DFT results

Within GGA-PBEsol, InGaAl2SeS5 (Pm, #6) is found to have a mean nearest-neighbour (NN) distance of selenium for a coordination number of 2 of 2.329 Å and a mean nearest-neighbour (NN) distance of sulfur for a coordination number of 2 of 2.337 Å. Ge2BiSbSe5 (Cm, #8) was studied in GGA-PBE, where its mean nearest-neighbour (NN) distance of selenium for a coordination number of 2 equals 2.753 Å. TeSe5 (P1, #1) was studied in LDA, where its mean nearest-neighbour (NN) distance of selenium for a coordination number of 2 equals 2.500 Å. Within r²SCAN+D3(BJ), Te5Se (C2, #5) is found to have a mean nearest-neighbour (NN) distance of selenium for a coordination number of 2 of 2.630 Å and a mean nearest-neighbour (NN) distance of tellurium for a coordination number of 2 of 2.804 Å. Ge2SeS3 (C2, #5) was studied in GGA-PBEsol, where its mean nearest-neighbour (NN) distance of selenium for a coordination number of 2 equals 2.364 Å and its mean nearest-neighbour (NN) distance of sulfur for a coordination number of 2 equals 2.234 Å. GeSeS (Cc, #9) was studied in GGA-PBE, where its mean nearest-neighbour (NN) distance of selenium for a coordination number of 2 equals 2.396 Å and its mean nearest-neighbour (NN) distance of sulfur for a coordination number of 2 equals 2.255 Å. SnGeSeS3 (P1, #1) was studied in GGA-PBEsol, where its mean nearest-neighbour (NN) distance of selenium for a coordination number of 2 equals 2.451 Å. HfZrS2TeSe (C2, #5) was studied in GGA-PBEsol, where its mean nearest-neighbour (NN) distance of selenium for a coordination number of 2 equals 2.517 Å and its mean nearest-neighbour (NN) distance of tellurium for a coordination number of 2 equals 2.731 Å.